First-principles data

According to PET-OMat-S (machine-learned potential), SrPbV2O8 (P-3, #147) has a G_H of 11.65 GPa, an aggregate Young's modulus Y (VRH) of 32.64 GPa, a C11 of 89.74 GPa, a C12 of 41.62 GPa, a C13 of 35.82 GPa and a C33 of 86.61 GPa.

At the DFT (LDA) level, CsK2Ag3Sb2 (R-3m) shows a theoretical energy band gap of 0.8 eV.

At the r2SCAN-L level, Pt2Pd2Mg (Immm, #71) shows a density of states within about 0.2 eV of the Fermi energy of 0.951 states/eV per atom.

According to B3LYP, RbCl2F (P4/mmm, #123) ([100] axis strained uniaxially by +0.5%) (remark: without LO-TO splitting) has a highest Γ-point phonon frequency of 465 cm⁻¹.

At the DFT-r2SCAN level, LiPr2S3H (Immm) shows a largest on-site spin moment of 2.024 μB.

At the DFT-HSE06 level, rhombohedral double perovskite Ba2BiSbO6 shows a theoretical E_g^dir of 3.853 eV.

According to DFT-HSE06, Cu2In3 (P-3m1, #164) (in the Pd2In3 lattice) has a density of states within about 0.2 eV of the Fermi energy of 0.332 states/eV per atom.

At the PET-OMAD-S (machine-learned potential) level, TaZn2Al (P4/mmm, #123) shows a G_H of 74.90 GPa, an aggregate Young's modulus Y (VRH) of 190.4 GPa, a C11 of 223.8 GPa, a C12 of 94.45 GPa, a C13 of 98.79 GPa and a C33 of 215.1 GPa.